| crystal | space group | theory | result |
|---|---|---|---|
| CsNaSiS3 | P-1 | r2SCAN+rVV10 | Si–S nearest-neighbor distance 2.06 angstrom; Na–S nearest-neighbor distance 2.80 angstrom; Cs–S nearest-neighbor distance 3.46 angstrom |
| C6H22BiCl6N3O | P-1 | r2SCAN+rVV10 | ⟨V_Bader⟩(N) 11.8 Å3; ⟨V_Bader⟩(H) 4.6 Å3; ⟨V_Bader⟩(Bi) 19.9 Å3; ⟨V_Bader⟩(C) 8.1 Å3; ⟨V_Bader⟩(O) 20.7 Å3; ⟨V_Bader⟩(Cl) 32.5 Å3 |
| cubic NpP2O7 | - | DFT (r2SCAN) | modulus of the Np atomic spin moment with SO coupling 2.47 μ_B; total spin magnetic moment with spin-orbit coupling 2.87 μB per formula unit |
| Ti4TaAl5 | P4/mmm | DFT (r2SCAN) | ρ × λ (worst axis) 16.2 ×10⁻¹⁶ Ω m² |